CaPt3B in P4mm, #99; DFT-r2SCAN; net magnetic moment: 0.00 μB per atom